Calculated properties

According to DFT-HSE06, Cs2H4Mg (space group I4/mmm, tetragonal) has a lowest ω_opt(Γ) (< 0 if imaginary) of 60.65 1/cm.
At the DFT (LDA) level, Cd3S7Zn4 (space group R3m, rhombohedral) shows a V/N of 21.0 Å3/atom.